CoFe2RuO6 (R3) by r2SCAN+U -> E_f -1.45 eV atom⁻¹